PBEsol gives a (100)-oriented Ta2CN surface [Imm2] (6.0-Å-thick slab) a WF of 4.42 eV.

PBE gives a Si_{Al} center (6-fold site) in InAlO3 [P1] (1 in every 6 substituted) a substitutional energy of 1.93 eV.

r2SCAN gives a Mg_{Na} center (site 1 of 2) in Na3Ag2Cl5 [C2/m] (1 in every 9 substituted) (remark: doubtful: it includes the strain energy of another functional's geometry) a substitutional energy of 1.86 eV.

PBE gives a (10-10)-oriented TiCrP surface [P-62m] (5.5-Å-thick slab) (remark: doubtful) an average nearest-neighbour interatomic distance of 2.391 Å, a film thickness measured between the outermost atomic centers of 4.137 Å and a shortest interatomic distance of 2.269 Å.

r²SCAN+rVV10 gives Al2Ga2Te2SeS [P3m1] a harmonic mean of the directional hole effective masses of 0.332 mₑ.

WC gives a (100)-oriented ThCu2Si2 surface [I4/mmm] (8.2-Å-thick slab) a density of states N(E) averaged over approximately EF ± 0.2 eV of 0.495 states/eV per atom.

PBE gives CdMgTe2 [P3m1] a unit-cell parameter a of 4.647 Å, a unit-cell parameter c of 7.584 Å, a mass per unit volume of 4.588 g/cm3, an average nearest-neighbour interatomic distance of 2.836 Å and a shortest interatomic distance of 2.825 Å.

PET-OMat-S (machine-learned potential) predicts that Y2ScAlN4 [Cm] has a cell volume per atom of 15.2 Å³/atom.

LDA predicts that a (100)-oriented MgZn2Te3 surface [Imm2] (8.7-Å-thick slab) (remark: doubtful: it includes the strain energy of another functional's geometry) has an E_surf of 0.40 J/m2.

r2SCAN predicts that a neutral v_{Mn} center in Li2MnN2 [P-3m1] (supercell of 45 atoms) has an average outward relaxation of the first-neighbor shell around the defect of 0.154 Å and a largest atomic shift in the host crystal of 0.254 Å.

PET-MAD-S 1.6 (machine-learned potential) predicts that Zn2SiGeN4 [P21] has a cell volume per atom of 11.4 Å³/atom.

MACE-MPA-0 (machine-learned potential) gives a (010)-oriented MoFeP surface [Pnma] (5.5-Å-thick slab) an E_surf of 2.57 J/m2.